Computed values

formula  symmetry  case  method  remark  energy relative to the P3m1 ordering with 20% unlike pairs [meV per atom]
SnSSe  P3m1  P3m1 ordering, 10% unlike pairs  PBE0  doubtful: it includes the strain energy of another functional's geometry  -0.138
Ge$_2$SbGaTe$_5$  P3m1  P3m1 ordering, 10% unlike pairs  DFT (LDA)  doubtful: it includes the strain energy of another functional's geometry  10.01
PbGe$_2$SnTe$_5$  P3m1  P3m1 ordering, 40% unlike pairs  MS2  doubtful: it includes the strain energy of another functional's geometry  6.419
MgZn$_4$O$_5$  P3m1  P3m1 ordering, 10% unlike pairs  rigid-ion Morse (force field)  -  0.094
CdHgZn2S4  P3m1  P3m1 order with 10% unlike pairs  DFT-PBEsol  -  -0.057
Si2SbAsTe5  P3m1  P3m1 order with 40% unlike pairs  rev-vdW-DF2  -  -1.993
Ge$_2$BiAsTe$_5$  P3m1  P3m1 ordering, 30% unlike pairs  HSEsol  doubtful: it includes the strain energy of another functional's geometry  0.485
trigonal Hf2SSeTe2  P3m1  ordered, space group P3m1, 30% unlike pairs  optB88-vdW  doubtful: it includes the strain energy of another functional's geometry  6.703
MgCdZn$_2$O$_4$  P3m1  P3m1 ordering, 10% unlike pairs  DFT-PBE  -  0.014
Cd$_2$HgZnTe$_4$  P3m1  P3m1 ordering, 30% unlike pairs  LAK  doubtful: it includes the strain energy of another functional's geometry  0.424
Zn$_4$S$_2$SeTe  P3m1  P3m1 ordering, 30% unlike pairs  PET-MAD-S 1.6+D3(BJ) (machine-learned potential)  -  0.581
Cd2Hg3ZnTe6  P3m1  P3m1 order with 40% unlike pairs  DFT (LDA)  doubtful: it includes the strain energy of another functional's geometry  1.093
Cd4SSeTe2  P3m1  P3m1 order with 40% unlike pairs  Stillinger-Weber (force field)  -  -0.040
HfTa$_2$NbN$_4$  P-6m2  P-6m2 ordering, 20% unlike pairs  DFT (LDA)  doubtful: it includes the strain energy of another functional's geometry  3.686